tetragonal copper indium diselenide (110)/chalcopyrite copper aluminum ditelluride (110) junction; r2SCAN+rVV10 with dielectric-dependent hybrid r2SCAN band edges; band offset VBM(CuInSe$_{2}$) − VBM(CuAlTe$_{2}$) -0.20 eV
cubic potassium bromide (100)/cubic rubidium sulfide (111) junction; r2SCAN+rVV10 with HSE06 band edges; band offset VBM(KBr) − VBM(Rb$_{2}$S) -2.10 eV; band offset CBM(KBr) − CBM(Rb$_{2}$S) 0.46 eV
cubic aluminum arsenide (100)/chalcopyrite CaGeN$_{2}$(001) junction; r2SCAN+rVV10 with HSE06 band edges; band offset VBM(AlAs) − VBM(CaGeN$_{2}$) 1.34 eV; band offset CBM(AlAs) − CBM(CaGeN$_{2}$) -0.69 eV
I-42d AgAlSe2(101) on I-42d CdSnP2(101); HSE06 (remark: this method missed its lab check); band offset VBM(AgAlSe$_{2}$) − VBM(CdSnP$_{2}$) -0.36 eV; band offset CBM(AgAlSe$_{2}$) − CBM(CdSnP$_{2}$) 0.75 eV
monoclinic gallium oxide (100)/tetragonal thulium oxyiodide (001) junction; r2SCAN+rVV10 with HSE06 band edges (remark: 4f levels left out); band offset VBM(Ga$_{2}$O$_{3}$) − VBM(TmOI) -1.44 eV; band offset CBM(Ga$_{2}$O$_{3}$) − CBM(TmOI) -1.29 eV
monoclinic Bi$_{2}$Se$_{3}$O$_{10}$(11$\bar{1}$)/titanium dioxide (100) [P4$_{2}$/mnm] junction; r2SCAN+rVV10 with HSE06 band edges; band offset VBM(Bi$_{2}$Se$_{3}$O$_{10}$) − VBM(TiO$_{2}$) 0.30 eV
orthorhombic lead chloride (101)/tetragonal silver indium selenide (110) junction; r2SCAN+rVV10 with HSE06 band edges; band offset VBM(PbCl$_{2}$) − VBM(AgInSe$_{2}$) -2.41 eV
Pnma Ca3AsN(100) on F-43m AlAs(110); r2SCAN+rVV10 with HSE06 band edges; band offset VBM(Ca$_{3}$AsN) − VBM(AlAs) -0.16 eV; band offset CBM(Ca$_{3}$AsN) − CBM(AlAs) -0.51 eV
K2NiF4-type Ba$_{2}$ZrS$_{4}$(001)/orthorhombic scandium(III) telluride (001) junction; r2SCAN+rVV10 with HSE06 band edges; band offset VBM(Ba$_{2}$ZrS$_{4}$) − VBM(Sc$_{2}$Te$_{3}$) -1.83 eV; band offset CBM(Ba$_{2}$ZrS$_{4}$) − CBM(Sc$_{2}$Te$_{3}$) -0.80 eV
P4/nmm LaSF(001) on P42/mnm GeO2(100); r2SCAN+rVV10 with HSE06 band edges; band offset VBM(LaSF) − VBM(GeO$_{2}$) 2.48 eV; band offset CBM(LaSF) − CBM(GeO$_{2}$) 1.09 eV
F-43m InAs(110) on I-42d CuAlTe2(110), fit 3; r2SCAN+rVV10 with HSE06 band edges (remark: this method missed its lab check); band offset VBM(InAs) − VBM(CuAlTe$_{2}$) 0.15 eV; band offset CBM(InAs) − CBM(CuAlTe$_{2}$) -1.67 eV
mullite-type Bi$_{2}$Al$_{4}$O$_{9}$(100)/tetragonal boron arsenate (100) junction; r2SCAN+rVV10 with HSE06 band edges; band offset VBM(Bi$_{2}$Al$_{4}$O$_{9}$) − VBM(BAsO$_{4}$) 5.43 eV; band offset CBM(Bi$_{2}$Al$_{4}$O$_{9}$) − CBM(BAsO$_{4}$) 2.54 eV